Computed values

compound  case  functional  remark  result
[Sc(C5H7O2)(H2O)5]²⁺ in aqueous solution  capped trigonal prismatic, singlet, ligand bound by 2 carbonyl O; ligand, in any protonation state: acetylacetonate  ωB97M-V/SMD//B3LYP-D4 with no outer waters  -  IAO-derived charge on the scandium atom 1.45 e; intrinsic atomic orbital charge on the acetylacetonate ligand -0.37 e; mean IAO charge of the aqua ligands 0.18 e; intrinsic atomic orbital (IAO) charge of the most positive hydrogen 0.441 e
substrate-free Hf0.5Zr0.5O2 film 6 cation layers thick, cut parallel to the (001) plane of the monoclinic P21/c crystal  alternating planes of hafnium and zirconium, uptake of 2 NH3 per 27 Å² cell on each face  r2SCAN+rVV10  not checked against measurements; sensitive to the arrangement of H  mean d(M–O_3c) on the higher-E_vac face 2.11 Å; Bader charge averaged over O atoms bound to 3 cations on the face of higher vacuum level -1.31 e; mean length of the bonds from μ_2-OH to cations on the higher-vacuum-level face 2.15 Å; average partial charge (Bader) on OH attached to 2 cations on the face where the vacuum level is higher -0.72 e